Simulation summary

Within r2SCAN meta-GGA, an O atom (bonded to 1 In and 2 Zn; 3.18 Å from the defect) at an O vacancy (charge +2; the missing O was bonded to 1 In and 3 Zn; nearest metals Zn at 1.9 Å, In at 2.1 Å, Zn at 2.2 Å, Zn at 3.1 Å and Zn at 3.2 Å) in indium zinc oxide (amorphous, 1 In per 1 Zn) (remark: not checked against measurements; a learned potential made the glass; without the cell's charged background, about 0.2 eV higher per unit of positive charge; with the core hole its sign may differ) is found to have an O 1s binding energy shift in the initial-state approximation, relative to the O mean in the pristine film of 0.08 eV and a change in the atom's initial-state O 1s binding energy on introducing the defect of 0.26 eV.

Within r²SCAN+rVV10, the reaction Al-O + H2 → Al-H + H-O of one molecule with one Al-O bond in amorphous Al2O3 (at one 1.79 Å bond picked as typical, with the attacked Al bonded to 5 O, and the leaving O to 3 Al at angles of 121° and 129° to the bond) (remark: not checked against measurements; a learned potential made the glass; the search is unsure in glasses with a metal) is found to have an energy of the pre-reaction complex relative to the gas-phase molecule and the bare glass of 1.01 eV.